DFT results

Q: What does PBE+U give for O₉RbSi₃V (#188)?
A: The length of lattice vector a is 6.818 Å and the c-axis length is 9.690 Å.

Q: What does DFT (PBE) give for ordered Cd₀.₇₅Hg₀.₂₅Te (#6) ([010] axis strained uniaxially by +1.5%) (remark: doubtful: the gap is so narrow that the bands may be inverted)?
A: The hole effective mass mh* harmonically averaged over directions is 0.069 mₑ.

When AlN (P63mc) is measured, the bulk modulus is 200 GPa.
Q: What does PW91 give for AlN (F-43m)?
A: The incompressibility is 195 GPa.

Task: estimate the r2SCAN meta-GGA result for a 2D form of BiS₃Sb (in-plane uniaxial ε = +1.5%, ⊥ shortest lattice translation, other dimensions kept constant) (remark: doubtful).
Answer: VBM depth below vacuum 6.25 eV